r2SCAN predicts that Zn₇S₆Se in Imm2, No. 44 ((001) biaxial strain, ε∥ = -1.5%, ε⊥ = 0) has a mh* (harmonic average over directions) of 0.449 m₀, a strain energy of 5.127 meV/atom and a mean in-plane stress σ∥ (positive = tensile) of -2.635 GPa.
SevenNet-0 (machine-learned potential) predicts that In₅P₃Bi₂ in I4̄m2, No. 119 (remark: doubtful: it relaxed to a cell whose proportions differ from the given one's by over 8%) has a volume per atom of 31.6 Å^3/atom.